Computed values

PBE+D3(BJ) gives Hg2ZnSeTe2 (100) [Imm2, no. 44] (8.8 Å film) (remark: doubtful: it includes the strain energy of another functional's geometry) an E_surf of 0.3 J/m^2. r²SCAN gives the (110) surface of Cs2NaInCl6 [Fm-3m] (14.8 Å film) an E_surf of 0.2 J/m^2. MACE-MPA-0 (machine-learned potential) predicts that the (100) surface of Si3C2Ge [I-4m2] (9.8 Å film) has an E_surf of 1.5 J/m^2. GGA-PBE predicts that Al3Ni2 (0001) [R-3m, no. 166] (9.9 Å film) (remark: doubtful: it includes the strain energy of another functional's geometry) has an E_surf of 1.0 J/m^2. PET-OMat-S (machine-learned potential) predicts that the (110) surface of tetragonal SiS2 [I-42d] (7.6 Å film) has an E_surf of 0.6 J/m^2. r²SCAN predicts that ilmenite-type KSbO3 (10-11) (18.2 Å film) has an E_surf of 0.7 J/m^2. WC gives AlBAsSb (11-20) [R3m, no. 160] (7.8 Å film) (remark: doubtful: it includes the strain energy of another functional's geometry) an E_surf of 0.3 J/m^2. GGA-PBEsol gives ZrTiN2 (11-20) [R-3m, no. 166] (6.2 Å film) an E_surf of 2.9 J/m^2. RPBE gives In2S3 (0001) [R-3c, no. 167] (5.9 Å film) (remark: doubtful: it includes the strain energy of another functional's geometry) an E_surf of 0.1 J/m^2. PET-OMAD-S (machine-learned potential) predicts that Ga3AlP3As (11-20) [R3m, no. 160] (7.8 Å film) has an E_surf of 0.8 J/m^2. r²SCAN gives hexagonal WN (11-20) [P-6m2, no. 187] (8.5 Å film) an E_surf of 1.8 J/m^2. GGA-PBEsol gives Al2AsSb (11-20) [P3m1, no. 156] (6.3 Å film) an E_surf of 0.6 J/m^2. GGA-PBEsol predicts that the (001) surface plane of paratellurite (TeO2) (7.4 Å film) has an E_surf of 0.2 J/m^2. GGA-PBE predicts that HfTiGeSi3 (100) [C2, no. 5] (8.6 Å film) (remark: doubtful: it includes the strain energy of another functional's geometry) has an E_surf of 1.7 J/m^2. PET-MAD-S 1.6 (machine-learned potential) gives AuInSn (110) [I4mm, no. 107] (4.7 Å film) an E_surf of 0.5 J/m^2. GGA-PBE predicts that TiAl4 (100) [C2/m, no. 12] (10.8 Å film) has an E_surf of 1.3 J/m^2. CHGNet 0.3.0 (machine-learned potential) predicts that Ga4AlPAs4 (010) [Cm, no. 8] (6.0 Å film) has an E_surf of 0.3 J/m^2. PET-OMAD-S+D3(BJ) (machine-learned potential) predicts that the (111) surface of Mg3P2 [Pn-3m] (10.4 Å film) has an E_surf of 0.7 J/m^2. SevenNet-l3i5+D3(BJ) (machine-learned potential) gives PbMgO2 (100) [P4/nmm, no. 129] (4.8 Å film) an E_surf of 1.2 J/m^2. PET-OMat-S (machine-learned potential) predicts that the (010) surface of CoPtGeSi [Pmc21] (12.1 Å film) has an E_surf of 1.6 J/m^2. r²SCAN gives Ta2WMoN4 (010) [Cm, no. 8] (7.6 Å film) (remark: doubtful: it includes the strain energy of another functional's geometry) an E_surf of 1.2 J/m^2. DFT-LDA predicts that alpha-RbAlF4 (100) [P4/mbm, no. 127] (10.4 Å film) (remark: doubtful: it includes the strain energy of another functional's geometry) has an E_surf of 0.9 J/m^2. SevenNet-0 (machine-learned potential) predicts that FeB-type ZrGe (100) (3.5 Å film) has an E_surf of 1.8 J/m^2. r²SCAN predicts that the (110) surface of rock-salt LiCl [Fm-3m] (7.2 Å film) has an E_surf of 0.4 J/m^2. GGA-PBEsol predicts that the (11-20) surface of GeSiC2 [R3m] (7.9 Å film) has an E_surf of 2.0 J/m^2. GGA-PBE predicts that Fe2CoNi (100) [Imm2, no. 44] (6.2 Å film) has an E_surf of 2.2 J/m^2. PBE+D3(BJ) gives the (11-20) surface of CuPt-ordered InGaSb2 [R3m] (6.6 Å film) (remark: doubtful: it includes the strain energy of another functional's geometry) an E_surf of 0.6 J/m^2. GGA-PBE gives GeSiO4 (110) [C2221, no. 20] (15.2 Å film) an E_surf of 0.9 J/m^2. GGA-PBEsol gives InBNSb (11-20) [R3m, no. 160] (7.2 Å film) an E_surf of 0.6 J/m^2. GGA-PBE predicts that the (11-20) surface of VWCN [R3m] (6.1 Å film) has an E_surf of 2.0 J/m^2. PET-OMat-S (machine-learned potential) gives Ge5C (100) [Imm2, no. 44] (7.6 Å film) an E_surf of 0.8 J/m^2. PET-OMat-S (machine-learned potential) predicts that CoFe (010) [P21/m, no. 11] (8.0 Å film) has an E_surf of 2.3 J/m^2.